Formula; Space group; Theory; Net magnetic moment [μB per atom]
Y3Rh; Cmcm; r2SCAN; 0.18
Zr10MnBi5; I422; r2SCAN; 0.00
BaSrYWO6; P2; r2SCAN+U; 0.10
Pt(HF2)F4; C2/m; r2SCAN+rVV10; 0.00
Pd3Pt6Ag; P-3m1; r2SCAN; 0.20
Cr2IrB2; Immm; r2SCAN; 0.00
VCuAl2; P4/mmm; r2SCAN; 0.00
TiFe2B4; Immm; r2SCAN; 0.64
VMoTe4; P-6m2; r2SCAN+rVV10; 0.17
HfV2MoO6; R3; r2SCAN+U; 0.00
Rb2Pt2RhS4; Fmmm; r2SCAN+rVV10; 0.00
Yb3AgO6; P-1; r2SCAN; 0.00
Na7Ba14CaN6; R-3c; r2SCAN+rVV10; 0.01
GdSeAt; Pmmn; r2SCAN+rVV10; 0.00
Bi3CuO6; Cmc2_1; r2SCAN; 0.02
BiRu2O7; I2_12_12_1; r2SCAN; 0.00
Y2Co3NiGe4; P-4m2; r2SCAN; 0.00
NiPdPtZn; I-4m2; r2SCAN; 0.33
RaSr3Pd2O4F4; P4mm; r2SCAN; 0.01
V5Ni4Pd; P4/mmm; r2SCAN; 0.00
Cs3InCr2Cl9; P-3m1; r2SCAN+U+rVV10; 0.00
CeAuIn; P-62m; r2SCAN; 0.39
Ni2PdPtTe6; R3; r2SCAN; 0.00
CaEuV2O6; Pmn21; r2SCAN+U; 0.65
LaMnF7; P21/c; r2SCAN+U; 0.00
Y5Sb2Te2; Cmce; r2SCAN+rVV10; 0.09
Fe5CuAl6; Cmmm; r2SCAN; 0.26
Rb3PdBr6; P2_1/c; r2SCAN+rVV10; 0.00
MgTiAgAu; F-43m; r2SCAN; 0.00
LaCeGe4; I-4m2; r2SCAN; 0.00
ZrTiBi; I4/mmm; r2SCAN; 0.00
CsMnTiOF5; Imma; r2SCAN+U; 0.00